First-principles data

Task: estimate the HSE06 hybrid DFT result for ZB GaAs (temperature: 300).
Answer: lattice thermal conductivity along the c axis at 300 K (BTE, HSE06) 45.07 W/mK
As measured, it has a thermal conductivity of 0.44 W/(cm K).

Q: What does HSE06 hybrid DFT give for KCaVO4 [No. 14]?
A: The heat of formation is -2.66 eV/atom.

Q: What does HSE06 hybrid DFT give for HgAsP [No. 160]?
A: The computed minimum vertical gap between the valence and conduction bands is 1.57 eV.

Task: estimate the the Bethe-Salpeter equation (on r²SCAN's bands, from G0W0's gap), with any spin-orbit correction result for Li2MgNb4O8 [No. 166] (gap: G0W0).
Answer: E_opt (lowest bright exciton, with any SOC correction) 2.35 eV

Q: What does G₀W₀@r²SCAN (with r²SCAN's spin-orbit coupling added) give for BeMoO4 [P3121]?
A: The computed lowest direct energy gap at the G0W0 level including spin–orbit interaction is 6.94 eV and the computed difference between the direct and fundamental band gaps (G0W0+SOC) is 0.00 eV.

Task: estimate the r²SCAN+DMFT at 600 K with no U on the anions, paramagnetic, at long wavelengths result for MnCrVO6 [No. 102] (double counting: following, bands: r2scan, kelvin: 600, wavelength: 633).
Answer: static electronic refractive index (DFT+DMFT) 3.01

Task: estimate the r2SCAN meta-GGA result for CdGaSbS [No. 24].
Answer: net spin moment 0.00 μ_B/atom

Task: estimate the DFT (PBEsol) result for K2Cd17 [No. 166] (wavelength: 633, thickness: 10).
Answer: average C_abs/V of a small sphere in water (λ = 400–700 nm) 10.6 μm² per μm³, average C_abs/V of a small sphere in water (λ = 700–1350 nm) 2.0 μm² per μm³ and imaginary part of the interband dielectric function averaged over 800–2500 nm 68.1

Task: estimate the DFT (PBEsol) result for Zr2Rh [I4/mmm].
Answer: average volume per atom 18.7 Å³ per atom

Task: estimate the r2SCAN meta-GGA result for Nb6IrSi [Pmna].
Answer: computed VBM–CBM gap 0.00 eV

Task: estimate the Ziman's formula (on r²SCAN's electron-phonon coupling, with PBEsol's spin-orbit correction) result for Ti2AuN [No. 194].
Answer: temperature coefficient of the phonon-limited resistivity at 300 K (r2SCAN, with any spin-orbit correction) 0.414 % per K

Q: What does r2SCAN meta-GGA give for CoNi2Si6 [Immm]?
A: The compression modulus is 184 GPa.

Task: estimate the r2SCAN meta-GGA result for a (100)-oriented surface of GaN [No. 136].
Answer: ionisation energy 5.75 eV
When GaN (P63mc) is measured, the ionisation energy is 7.5 eV (p-type; sum of electron affinity and band gap).

Task: estimate the r²SCAN+rVV10 result for SiAsPS6 [No. 9].
Answer: net spin moment 0.00 μ_B/atom

Q: What does r2SCAN meta-GGA give for a (110)-oriented surface of TmPd2Sn [No. 225]?
A: The vacuum work function is 3.70 eV.

Q: What does r2SCAN meta-GGA give for a (100)-oriented surface of BeCl2 [No. 198]?
A: The surface energy per unit area is 0.13 J/m^2.